Simulation summary

According to optPBE-vdW, a Cd_Cu center in Sn4CuPd (space group Fmmm, No. 69) (1-in-4 replacement) (remark: doubtful: it includes the strain energy of another functional's geometry) has a substitution energy of -0.05 eV.
At the DFT (PBEsol) level, a Lu_W center in hexagonal tungsten carbide (space group P-6m2, No. 187) (1-in-18 replacement) shows a substitution energy of 2.90 eV.
At the PET-OMat-S (machine-learned potential) level, Ta substituting for Yb in YbHg2 (space group P6/mmm) (1 in 12) shows a substitution energy of 3.21 eV.
At the r2SCAN meta-GGA level, a Hg_Ga center (5-fold site) in Al4Ga3CuCa2 (space group C222, No. 21) (1-in-9 replacement) shows a substitution energy of 0.15 eV.